PdIn (Pm-3m)
functional: WC
density of states within about 0.2 eV of the Fermi level: 0.350 states/eV per atom
mean Fermi velocity: 9.948 10⁵ m/s